H substituting for O (next to 1 Ge, 1 Si and 1 Sn) in SnGeSi2O8 (Cmm2) (12.5% H) was studied in r²SCAN, where its unit cell dimension a equals 6.279 Å, its length of lattice vector b equals 6.237 Å, its unit cell dimension c equals 5.926 Å, its avg. dopant–NN distance (3 neighbors) equals 2.038 Å and its change in average atomic volume equals 4.788 %.